Calculated properties

With r2SCAN meta-GGA, we obtain for Ce-doped m-ZrO₂ (P21/c), 6.25 cat% Ce (epitaxially strained to the (111) plane of the polar phase at +3% biaxial strain, in its own lowest-energy orientation, single Zr₃₀Ce₂O₆₄ SQS) (remark: not checked against measurements) an energy relative to the polar Pca21 film of -39.5 meV per formula unit.
Calculations on monoclinic (P21/c) Hf0.5Zr0.5O2 with Ca on 3.12% of the cation sites and compensating vacancies on 1.56% of the O sites (clamped to the polar phase's (111) plane at +3% biaxial strain, in its own lowest orientation, one quasi-random Zr16Hf15CaO63 cell) with r2SCAN meta-GGA (remark: not checked against measurements) yield an energy relative to the polar Pca21 film of -46.1 meV per formula unit.
With HSE06 on r2SCAN+rVV10 geometries, we obtain for Hf₀.₅Zr₀.₅O₂:Y (Pca2₁, 6.25% cation-site substitution, 1.56% of O sites vacant for charge balance) (epitaxially strained to the (001) plane of the polar phase at -1% biaxial strain, in its own lowest-energy orientation, single Hf₁₅Zr₁₅Y₂O₆₃ SQS) (remark: not checked against measurements) an energy relative to the polar Pca21 film of 0.0 meV per formula unit.
Calculations on Ce-doped orthorhombic Pbcn HfO₂ with 6.25% of cation sites doped (epitaxially strained to the (111) plane of the polar phase at +1% biaxial strain, in its own lowest-energy orientation, single Hf₃₀Ce₂O₆₄ SQS) with DFT (PBEsol) (remark: not checked against measurements) yield an energy relative to the polar Pca21 film of 60.0 meV per formula unit.